Ta5NbC6 (space group P-3m1), neutral B interstitial, 48-atom cell, from the pure elements by r²SCAN+SOC (remark: doubtful: it includes the strain energy of another functional's geometry) => energy of formation 3.56 eV